Simulation summary

At the r2SCAN level, interstitial K in Ga3AlP4 in P-43m (an ordered alloy) (remark: this charge state isn't settled) shows a K–P nearest-neighbour bond length for charge -1 of 2.71 Å.